Computed values

## Rb2NaBr3 in C2/c
r²SCAN+rVV10 results
magnitude of the Na quadrupole coupling constant: 1.04 MHz
highest pure quadrupole resonance frequency of sodium: 0.585 MHz

## C7H7MgNO6 in C2/c, monoclinic
r²SCAN+rVV10 results
magnitude of the Mg quadrupole coupling constant: 9.50 MHz
highest pure quadrupole resonance frequency of magnesium: 2.60 MHz

## dolomite-type MnSnB2O6
r²SCAN+U results
magnitude of the O quadrupole coupling constant: 5.10 MHz
highest pure quadrupole resonance frequency of oxygen: 1.42 MHz

## Sc-Mg-Pt compound Sc2MgPt9 in P4/mmm, tetragonal
r²SCAN results
magnitude of the Mg quadrupole coupling constant: 0.239 MHz
highest pure quadrupole resonance frequency of magnesium: 0.072 MHz